TaNbW2Si8 (space group No. 65), ordered, space group Cmmm, 50% unlike pairs by PBE (remark: doubtful: it includes the strain energy of another functional's geometry) → E − E(Cmm2 order, 50% unlike pairs) 2.380 meV per atom